Calculated properties

WSiC2 in #156 by PET-MAD-S 1.6 (machine-learned potential) => mean atomic volume 11.4 Å^3/atom